Compound; Case; Method; Remark; Transition-state Bader charge of the reacting Pt atom [e]; Transition-state Bader charge of the reacting Hf atom [e]; Transition-state Bader charge of the reacting N atom [e]
clean platinum (111) surface; reaction Hf(NMe2)4 → Hf(NMe2)3* + NMe2* (Hf(NMe2)4 = tetrakis(dimethylamido)hafnium), supercell area of 1.07 nm²; r²SCAN+rVV10; "crowded by its periodic images; its electronic state is in doubt"; -0.39; 2.31; -0.97